Simulation summary

| formula | symmetry | theory | calculated lowest direct band-gap energy E$_{dir}$ [eV] |
|---|---|---|---|
| CsCaBr3 | P63/mmc | HSE06@PBE | 5.638 |
| B3P2As | Cm | DFT-PBEsol | 1.229 |